We ran r²SCAN+rVV10 on the reaction H* + H* → H2(g) (recombinative desorption) at the two atoms of one dimer (Si-H and Si-H) on H-covered Si(001)-2×1, calculated in a cell of four dimers (1.18 nm² cell) and found that its zero-point vibrational energy correction to the barrier height is -0.10 eV and its ΔZPE of reaction (to separated products) is -0.16 eV.

When the reaction Hf-O-H* + Ti(OMe)4 → Hf-O-Ti(OMe)3* + MeOH (next cycle's ligand exchange; following O-H* + HfCl4 → O-HfCl3* + HCl and then O-HfCl3* + H2O → O-HfCl2(OH)* + HCl and then O-HfCl2(OH)* + H2O → O-HfCl(OH)2* + HCl and then O-HfCl(OH)2* + H2O → O-Hf(OH)3* + HCl; the grafted Hf is bonded to one O and one OH of the surface) on hydroxylated (101) surface of α-cristobalite SiO$_2$, 4.9 OH nm⁻², all single silanols (periodic surface cell, 1.63 nm²) is calculated with r²SCAN+rVV10, the zero-point vibrational energy (ZPVE) correction to the barrier height, measured from the adsorbed state is -0.10 eV, the zero-point energy correction to the transition-state energy relative to the separated reactants is -0.06 eV, the zero-point energy correction to the adsorption energy before reaction is 0.04 eV and the ΔZPE of reaction (separated reactants → separated products) is 0.00 eV.